Calculated properties

## Ta-Rh-Pt-Zn compound TaRhPtZn [I-4m2, no. 119]
PET-OMat-S (machine-learned potential) results
E_f: -0.60 eV/atom